Calculated properties

[DFT-PBE] Al2ZnP2I2 [C2], +2% biaxial strain in the (001) plane, other dimensions held: electron effective mass = 0.49 electron masses
[DFT-PBE] TaScCa2O6 [Amm2] (remark: doubtful): electron effective mass = 2.63 electron masses
[DFT-r2SCAN] Nb2TaK3O9 [Amm2]: electron effective mass = 0.51 electron masses
[DFT (LDA)] Sn3S4Se2 [Cm]: electron effective mass = 0.31 electron masses
[DFT-r2SCAN] 4H-ZnS: electron effective mass = 0.20 electron masses; vs expt.: ZnS (phase not stated): electron mass 0.28 m_e (300 K)
[DFT-PBEsol] Zn6Cd2S6TeSe [Pm], +3% biaxial strain in the (100) plane, other dimensions held: electron effective mass = 0.11 electron masses
[mBJ] Ti2LaKO6 [Amm2]: electron effective mass = 1.31 electron masses
[DFT-PBE] Ba3Ti2O7 [Fmm2], +2% biaxial strain in the (001) plane: electron effective mass = 0.98 electron masses